Computed values

alpha-quartz germanium dioxide in P3₁21, #152, N_O by r2SCAN (remark: this charge state isn't settled) → d_min(N–O), q = +5 1.11 Å, N displacement from the ideal lattice site, charge state +5 1.25 Å, d_min(N–O), q = +4 1.16 Å, N displacement from the ideal lattice site, charge state +4 0.52 Å
YAG (Y3Al5O12) in Ia-3d, interstitial N by HSE06 (remark: this charge state isn't settled) → d_min(N–O), q = +3 1.24 Å, d_min(N–O), q = +2 1.33 Å, d_min(N–O), q = 0 1.35 Å, d_min(N–O), q = -1 1.47 Å, d_min(N–Al), q = -3 1.78 Å